Computed values

β-Ge3N4 (P63/m) by r2SCAN-L -> unit-cell edge length a 8.067 Å, c lattice constant 3.090 Å; vs experiment: a = 8.038, c = 3.074 Å (β)